* Na2MnZr2Se6 (space group C2/m): r2SCAN+rVV10 ΔE to next VB (same spin) 0.07 eV